Calculated properties

Within r²SCAN, RaZnCl2F2 (0 2 1) (Cmc2_1, #36) is found to have a surface formation energy of 0.32 J m⁻².